FeGe on diamond(110); r2SCAN; interface energy 3.76 J/m²
YZn/CdSe(10-10) interface; r2SCAN; interface energy -2.09 J/m²
YNi/4H-SiC(000-1) interface; r2SCAN; interface energy 1.03 J/m²
SrGe on InP(001); r2SCAN; interface energy -0.37 J/m²
TaNi2/InGaP2(110) interface; r2SCAN; interface energy 0.77 J/m²
Er3Si5/Si(001) interface, with Mo segregated at the interface; r2SCAN; interface energy 0.88 J/m²
YSn3/BeTe(001) interface; r2SCAN; interface energy -0.19 J/m²
RhTe/6H-SiC(0001) interface; r2SCAN; interface energy 0.95 J/m²
VNi2Ga on GaN(000-1); r2SCAN; interface energy 1.64 J/m²
Ir2P/4H-SiC(0001) interface; r2SCAN; interface energy 1.09 J/m²
CoSi2/AlN(0001) interface; r2SCAN; interface energy 2.00 J/m²
ReB2/F-terminated diamond(110) interface; r2SCAN; interface energy -0.60 J/m²